First-principles data

the reaction MoF2* → MoF* + F* on Mo(110) precovered with 10.7 C per nm², 1.12 nm² cell by optB88-vdW//rev-vdW-DF2 (remark: the same calculation in rev-vdW-DF2 missed its lab check on clean surfaces' barriers; the layer has a lower arrangement that the search missed; the surface itself rearranges; the layer rearranges into a higher form than its reference, and a lower one may exist; may include a further rebuilding of the surface; the saddle is mainly another motion than the bond's breaking) => energy of the transition state less that on the clean surface, both relative to the gas -2.53 eV
neutral Ga atom interacting with a neutral Rh atom in vacuum, most stable electronic state found by scalar-relativistic r²SCAN => highest occupied orbital energy (0.3 Å apart) -4.29 eV, highest occupied orbital energy (0.35 Å apart) -4.76 eV, highest occupied orbital energy (0.4 Å apart) -5.21 eV, highest occupied orbital energy (0.45 Å apart) -5.63 eV, highest occupied orbital energy (0.5 Å apart) -4.49 eV, highest occupied orbital energy (0.6 Å apart) -4.64 eV
gas-phase reaction between GeH<sub>4</sub> and GeH<sub>2</sub> yielding the insertion product GeH<sub>3</sub>GeH<sub>3</sub> by ωB97M-V//ωB97X-D3(BJ) => Eckart tunneling factor at the highest transition state (100 °C) 1, Eckart tunneling factor at the highest transition state (200 °C) 1, Eckart tunneling factor at the highest transition state (300 °C) 1, Eckart tunneling factor at the highest transition state (400 °C) 1
the reaction CH2CCH* → CH2C* + CH* on Ru(0001) by harmonic transition-state theory on RPBE//rev-vdW-DF2 => log10 of the forward rate constant in s⁻¹ (200 °C) 5.0, log10 of the forward rate constant in s⁻¹ (300 °C) 6.3, log10 of the forward rate constant in s⁻¹ (400 °C) 7.3, log10 of the backward rate constant in s⁻¹ (300 °C, per site at unit coverages) 1.9
Ti (P63/mmc), Ge on Ti's site at the I2 stacking fault on (0001) by r²SCAN (remark: not checked against measurements; this method probably overstates the magnetism) => segregation energy (on the site nearest the fault plane, negative if bound) -0.327 eV
two H trapped at one O vacancy in amorphous In–Ga–Zn–O with an In:Ga:Zn cation ratio of 1:4:1, averaged over sites by r²SCAN + transition-state theory (remark: a learned potential made the glass; not checked against measurements) => log10 of the lowest-barrier hop's rate per second (charge 0, H moves among the metals, at 100 °C) 1.3, log10 of the lowest-barrier hop's rate per second (charge 0, H moves among the metals, at 250 °C) 4.6, log10 of the lowest-barrier hop's rate per second (charge 0, H moves among the metals, at 400 °C) 6.5
anatase titanium(IV) oxide (I4<sub>1</sub>/amd, no. 141), Y–H defect pair (Y<sub>Ti</sub>–H<sub>i</sub>), in the q = 0 charge state by r²SCAN => Bader charge of O (mean over 2 atoms 3.8 Å from the defect's centre) -1.17 e, Bader charge of O (one atom 4.1 Å from the defect's centre) -1.17 e, Bader charge of O (one atom 5.6 Å from the defect's centre) -1.15 e
a-InGaZnO (In:Ga:Zn = 2:1:1), In atom (with a share of the trapped electrons; neighbours O at 2.10, 2.27 and 2.53 Å; nearest metal Zn at 2.60 Å; 3.08 Å from the defect) at interstitial H (charge -1; as a hydroxyl; nearest metals In at 2.6 Å, In at 2.6 Å, Ga at 2.6 Å, In at 3.0 Å and In at 3.1 Å) by r²SCAN (remark: not checked against measurements; a learned potential made the glass; it may ionize in a larger cell; metals trap two of the electrons, and in HSE06 such forms are almost never as stable as charge +1; includes a lasting rearrangement of the glass; without the cell's charged background, about 0.2 eV higher per unit of positive charge; with the core hole its sign may differ) => initial-state In 1s binding-energy shift (relative to its element's mean in the defect-free film) 0.24 eV, initial-state In 1s binding-energy shift (relative to the same atom without the defect) -0.03 eV